Computed values

| Compound | System | Method | Remark | Result |
|---|---|---|---|---|
| the reaction Si2H6* → 2 SiH3* on Si-terminated tetragonal MoSi2(112) precovered with 5.6 I per nm² | 1.24 nm² cell | rev-vdW-DF2 | this method missed its lab check on clean surfaces' barriers; the surface itself rearranges; the barrier may be far too high, as the path may not begin at the reactant's lowest pose; the layer rearranges into a higher form than its reference, and a lower one may exist; the search may have missed a lower arrangement of the layer | reaction barrier measured from the adsorbed reactant 1.71 eV; E$_{TS}$ − E(separately adsorbed products) 1.70 eV |
| the reaction Zr(C2H4)F3* → ZrF3* + C2H4* on Al-terminated D023-ZrAl3(110) | - | optB88-vdW//rev-vdW-DF2 | the same calculation in rev-vdW-DF2 missed its lab check; the saddle has no imaginary mode on a rigid slab | reaction barrier measured from the adsorbed reactant 1.18 eV |
| dissociation step c-CH(O)CHCHCHCH(ad) → c-C5H5(ad) + O(ad) on platinum (111) | - | rev-vdW-DF2 | this method missed its lab check | reaction barrier measured from the adsorbed reactant 1.06 eV |
| BHOC(CF$_3$)(CHC(CF$_3$)(O))* → BOC(CF$_3$)(CHC(CF$_3$)(O))* + H* on Rh(100) | - | r²SCAN+rVV10//rev-vdW-DF2 | the same calculation in rev-vdW-DF2 missed its lab check | reaction barrier measured from the adsorbed reactant 0.29 eV |
| reaction Ir(Cp)* → Ir(cyclo[CCHCHCHCH])* + H* on Ir(100) | - | optB88-vdW//rev-vdW-DF2 | the same calculation in rev-vdW-DF2 missed its lab check | reaction barrier measured from the adsorbed reactant 1.46 eV |
| the reaction Ru(EtCp)(dmpd)* → Ru(cyclo[C(CH2CH3)CCHCHCH])(dmpd)* + H* on Ru(10-15) precovered with 1.2 (EtCp) per nm² | 1.69 nm² cell, dmpd: 2,4-dimethylpentadienyl | RPBE//rev-vdW-DF2 | - | reaction barrier measured from the adsorbed reactant 1.80 eV; transition-state level on the energy profile, with the gas-phase reactant as zero 1.10 eV |
| surface reaction Si(CH$_3$)$_3$(OC(CH$_3$)(CHC(CH$_3$)(O)))(ads) → Si(CH$_3$)$_2$(OC(CH$_3$)(CHC(CH$_3$)(O)))(ads) + CH$_3$(ads) on Co(0001) | - | r²SCAN+rVV10//rev-vdW-DF2 | the same calculation in rev-vdW-DF2 missed its lab check; DFT didn't follow the whole path | reaction barrier measured from the adsorbed reactant 1.26 eV; transition-state level on the energy profile, with the gas-phase reactant as zero -1.03 eV |
| dissociation of adsorbed Mo(NH$_3$)P(PF$_3$)$_3$ into adsorbed Mo(NH$_3$)(PF$_3$)$_3$ and P on Mo/N-terminated β-Mo$_2$N(001) | - | RPBE//rev-vdW-DF2 | the barrier may be too low, as DFT didn't follow the whole path | reaction barrier measured from the adsorbed reactant 0.44 eV |